DFT results

[RPBE//rev-vdW-DF2] the reaction Ru(acac)3* → Ru(CH3C(O)CC(CH3)O)(acac)2* + H* on Ru/Si-terminated CsCl-type RuSi(110), acac: acetylacetonate (remark: this method puts whole depositions too far uphill): reaction energy (each species adsorbed separately) = -0.96 eV
[r2SCAN+rVV10//rev-vdW-DF2] *Mo(HBr)(NH2)Br2 → *Mo(NH2)Br2 + *HBr on β-Mo2N(001) (Mo/N-terminated) (remark: this method puts whole depositions too far uphill): reaction energy (each species adsorbed separately) = -0.16 eV
[RPBE//rev-vdW-DF2] H elimination from adsorbed cyclo[CCCHCHCH] to adsorbed cyclo[CCCCHCH] plus adsorbed H on the Al-terminated RuAl(100) surface (remark: not checked against measurements): reaction energy (each species adsorbed separately) = 1.34 eV
[RPBE//rev-vdW-DF2] the reaction Al(CH3)3Cl* + Ir(CO)3* → Ir(CH3)(CO)3* + Al(CH3)2Cl* on Al/Ir-terminated IrAl(110) (remark: this method puts whole depositions too far uphill): reaction energy (each species adsorbed separately) = -0.95 eV
[optB88-vdW//rev-vdW-DF2] CHC + O → C2 + OH reaction with all species adsorbed on Rh(111) (remark: not checked against measurements): reaction energy (each species adsorbed separately) = 0.85 eV
[optB88-vdW//r2SCAN+rVV10] clean Ir(111) surface, reaction MoOCl4 → MoOCl3* + Cl*, 1.02 nm² periodic slab model (remark: not checked against measurements; other bonds change too): reaction energy (from the separated reactants to the adsorbed products) = -2.82 eV
[rev-vdW-DF2//r2SCAN+rVV10] bare Ru(0001), reaction [S]* + Ru(tmm)(CO)3 → [S]Ru(tmm)(CO)2* + CO (Ru(tmm)(CO)3 = tricarbonyl(trimethylenemethane)ruthenium) at a full inhibitor layer of benzenethiol (bound by PhSH → C6H5* + S* + ½ H2; 1.9 per nm²), 1.57 nm² cell (remark: not checked against measurements): reaction energy (from the separated reactants to the adsorbed products) = 0.19 eV, reaction energy (from the separated reactants to the separated products) = 0.34 eV
[r2SCAN+rVV10] OH-covered wurtzite CoO(0001) (5.7 bridging OH/nm²) as a model for the native oxide on Co, reaction Ru(tmm)(CO)3 → C7H5O3Ru* + H* (by C-H scission, and then H2O leaves to the gas; Ru(tmm)(CO)3 = tricarbonyl(trimethylenemethane)ruthenium) at a full inhibitor layer of acetic acid (bound by AcOH + OH* → C2H3O2* + H2O; 5.7 per nm²), less one molecule per cell,, 1.40 nm² periodic slab model (remark: not checked against measurements): reaction energy (from the separated reactants to the adsorbed products) = 0.27 eV, reaction energy (from the separated reactants to the separated products) = 1.13 eV
[PBE0-D3(BJ) on r2SCAN+rVV10 geometries] organosilicate glass (SiCOH) with one methyl group to three Si (modelled as Si30C10O55H30), reaction Si-O + H2O → Si-OH + H-O of one molecule with one Si-O bond, at one 1.64 Å bond picked for a low transition state, with the attacked Si bonded to 3 O and 1 C, and the leaving O to 2 Si at an angle of 124° to the bond (remark: the same calculation in r2SCAN+rVV10 missed its lab check on reaction energies; the glass is a bond-switching model): reaction energy (from the free gas and the empty glass, negative if favourable) = -0.33 eV
[optB88-vdW//r2SCAN+rVV10] clean Pt(111) surface, reaction AcOH → C2H3O2* + H* (by C-H scission; AcOH = acetic acid), 1.07 nm² periodic slab model (remark: not checked against measurements; its electronic state is in doubt): reaction energy (from the separated reactants to the adsorbed products, with the surface annealed) = -0.54 eV
[rev-vdW-DF2//r2SCAN+rVV10] Si0.5Ge0.5(100)-(2×1), with one H on each dimer atom, etch step (*Ge)2(*SiH)GeH + Br(g) → (*Ge)2(*SiH)Ge• + HBr(g) (Br• taking H), 1.22 nm² cell (remark: not checked against measurements; one random arrangement of the alloy; without the halogen atom's spin-orbit coupling): reaction energy (from the separated reactants to the separated products) = -0.88 eV, reaction energy (from the separated reactants to the adsorbed products, before desorption) = -1.18 eV
[PBE0-D3(BJ) on r2SCAN+rVV10 geometries] Si27C18O45H54 supercell representing low-k OSG (SiCOH) with 2 terminal methyls per 3 Si, reaction Si-O + HCl → Si-Cl + H-O of one molecule with one Si-O bond, for a single site chosen for its low-energy product, bond length 1.64 Å, the Si under attack bound to 3 O and 1 C and the departing O to 2 Si at 140° to that bond (remark: the same calculation in r2SCAN+rVV10 missed its lab check on reaction energies; the glass is a bond-switching model): reaction energy (from the free gas and the empty glass, negative if favourable) = -0.23 eV
[optB88-vdW//r2SCAN+rVV10] amorphous HfO2 surface with an OH density of 6.7 nm⁻², reaction Hf(NEtMe)4 → HfC12H32N4(H)* (in which the surface's O-H bond parts, with what it took from the surface in brackets; Hf(NEtMe)4 = tetrakis(ethylmethylamido)hafnium) at a full inhibitor layer of butylphosphonic acid (bound by BuPO3H2 + OH* → PC4H10O3* + H2O; 3.3 per nm²), 1.19 nm² periodic slab model (remark: not checked against measurements; one patch of a glass that a learned potential made): reaction energy (from the separated reactants to the adsorbed products) = -0.46 eV
[optB88-vdW//rev-vdW-DF2] the reaction MoOCl3* → MoCl3* + O* on Si-terminated Mo3Si(110) (remark: this method puts whole depositions too far uphill): reaction energy (each species adsorbed separately) = -0.13 eV
[optB88-vdW//r2SCAN+rVV10] bare Cu(111), reaction RuCp2 → C10H9Ru* + H* (by C-H scission; RuCp2 = bis(cyclopentadienyl)ruthenium) at a full inhibitor layer of 3-hexyne (bound by hexyne → C6H9* + ½ H2; 2.7 per nm²), less one molecule per cell,, 1.48 nm² cell (remark: not checked against measurements; the inhibitors move aside, over an unknown barrier): reaction energy (from the separated reactants to the adsorbed products) = -0.27 eV
[rev-vdW-DF2] Cl atom transfer from adsorbed SiCl2 to the Si-terminated CoSi2(111) surface, leaving SiCl* (remark: not checked against measurements): reaction energy (each species adsorbed separately) = 0.04 eV
[RPBE//rev-vdW-DF2] CH3CHCH2* dissociation into CH3CHCH* and H* on the Si-terminated C49-TiSi2(021) surface (a < c < b) (remark: not checked against measurements): reaction energy (each species adsorbed separately) = -0.12 eV
[r2SCAN+rVV10] amorphous Al2O3 surface with an OH density of 7.2 nm⁻², reaction O-H* + Mo(MeCp)(CO)2(NO) → O-Mo(CO)2(NO)* + MeCpH (Mo(MeCp)(CO)2(NO) = dicarbonyl(methylcyclopentadienyl)(nitrosyl)molybdenum) at a full inhibitor layer of (dimethylamino)trimethylsilane (bound by SiMe3(NMe2) + H* → SiC3H9* + C2H7N; 2.7 per nm²), less one molecule per cell,, 1.11 nm² periodic slab model (remark: not checked against measurements; one patch of a glass that a learned potential made; the slab has a lower form): reaction energy (from the separated reactants to the adsorbed products) = 0.32 eV, reaction energy (from the separated reactants to the separated products) = 0.96 eV
[optB88-vdW//r2SCAN+rVV10] SiOCH model surface of methylated a-SiO2 (2.8 Si-CH3/nm², 1.4 OH/nm²), reaction O-H* + HfCp(OMe)3 → O-Hf(OMe)3* + CpH (HfCp(OMe)3 = (cyclopentadienyl)trimethoxohafnium), 1.45 nm² periodic slab model (remark: not checked against measurements; one patch of a glass that a learned potential made; the slab may have a lower form): reaction energy (from the separated reactants to the adsorbed products) = -0.95 eV, reaction energy (from the separated reactants to the separated products) = -0.52 eV, reaction energy (from the separated reactants to the separated products, with the surface annealed) = -0.93 eV, desorption energy of the gaseous product = 0.43 eV
[optB88-vdW//rev-vdW-DF2] CH3CH* → CH3* + CH* step on the Si-terminated ZrSi2(021) slab (bulk axes ordered c < a < b) (remark: not checked against measurements): reaction energy (each species adsorbed separately) = -0.79 eV
[RPBE//r2SCAN+rVV10] pristine TiN(100) surface, reaction RuCp2 → Ru(C5H5)* + C5H5* (dissociative adsorption), 1.16 nm² simulation cell (remark: not checked against measurements): reaction energy (from the separated reactants to the product) = 2.08 eV, reaction energy (from the separated reactants to the product, at the best site found) = 0.31 eV
[rev-vdW-DF2//r2SCAN+rVV10] Si(100)-2×1:H, with a single H on every dimer atom, reaction [C4H9O3P]H* + Ru(EtCp)2 → [C4H9O3P]Ru(EtCp)* + EtCpH (Ru(EtCp)2 = bis(ethylcyclopentadienyl)ruthenium) at a full inhibitor layer of butylphosphonic acid (bound by BuPO3H2 + H* → PC4H10O3* + H2; 5.1 per nm²), less one molecule per cell,, 1.18 nm² periodic slab model (remark: not checked against measurements): reaction energy (from the separated reactants to the adsorbed products) = 1.91 eV, reaction energy (from the separated reactants to the separated products) = 2.96 eV
[RPBE//r2SCAN+rVV10] H-covered Ge(001)-2×1, reaction SiH2(g) + H* → SiH3* (insertion in a surface bond) at a surface Sn atom next to Ge, 2.56 nm² cell (remark: not checked against measurements; a structure isn't fully relaxed): reaction energy (from the separated reactants to the product) = -2.71 eV
[rev-vdW-DF2] COH* dissociation into OH* and C* on the Al/Rh-terminated RhAl(110) surface (remark: not checked against measurements): reaction energy (each species adsorbed separately) = 0.28 eV
[rev-vdW-DF2] H elimination from adsorbed cyclo[CH2CH2CH2CHCH] to adsorbed cyclo[CH2CH2CHCHCH] plus adsorbed H on the Si-terminated Mo5Si3(110) surface (remark: not checked against measurements): reaction energy (each species adsorbed separately) = 0.33 eV
[optB88-vdW//rev-vdW-DF2] reaction Cu(P(CH3)3)(Cp)* → Cu(Cp)* + P(CH3)3* on Al-terminated θ-CuAl2(001) (remark: this method puts whole depositions too far uphill): reaction energy (each species adsorbed separately) = -0.39 eV
[r2SCAN+rVV10] amorphous Si3N4 with 4.3 NH2 and 4.3 NH per 100 Å² of surface, reaction Mo(CO)6 → Mo(CO)5* + CO at a full inhibitor layer of CF3COOH (bound by CF3COOH + NH2* → C2O2F3* + NH3; 3.4 per nm²), 1.16 nm² periodic slab model (remark: not checked against measurements; its edge-sharing tetrahedra may be unusually reactive; one patch of a glass that a learned potential made; the slab has a lower form): reaction energy (from the separated reactants to the adsorbed products) = 0.92 eV, reaction energy (from the separated reactants to the separated products) = 1.04 eV
[RPBE//rev-vdW-DF2] Si(CH3)(OH)(ads) → SiCH3(ads) + OH(ads) on W(110) (remark: not checked against measurements): reaction energy (each species adsorbed separately) = -0.63 eV
[optB88-vdW//r2SCAN+rVV10] amorphous WO3 with 4.1 OH per nm² (a model of tungsten's native oxide), carrying the product of Mo(CO)6 → Mo(CO)5* + CO, reaction Mo(CO)5* + H2 → Mo(CO)4(H2)* + CO, 1.46 nm² periodic slab model (remark: not checked against measurements; one patch of a glass that a learned potential made; the precursor's own reaction is doubtful; the reference surface relaxed to a lower form): reaction energy (from the separated reactants to the adsorbed products) = 0.74 eV, reaction energy (from the separated reactants to the separated products) = 1.04 eV, desorption energy of the gaseous product = 0.30 eV
[rev-vdW-DF2//r2SCAN+rVV10] H-passivated Si(001)-(2×1), reaction H* + H* → H2(g) (recombinative desorption) at the two atoms of one dimer (Si-H and Sn-H), 2.36 nm² simulation cell (remark: not checked against measurements; the surface rearranged as it relaxed): reaction energy (to the separated products) = 1.17 eV, reaction energy (to the adsorbed products, before desorption) = 1.10 eV, desorption energy of the gaseous product = 0.07 eV
[rev-vdW-DF2] the reaction Al(N(CH3)2)(Cp)* → Al(Cp)* + N(CH3)2* on Al/Co-terminated CoAl(110) (remark: this method puts whole depositions too far uphill): reaction energy (each species adsorbed separately) = 0.34 eV
[rev-vdW-DF2] the reaction Al(C2H5)2F* → Al(C2H5)2* + F* on Al/Ni-terminated NiAl(110) (remark: this method puts whole depositions too far uphill): reaction energy (each species adsorbed separately) = 0.58 eV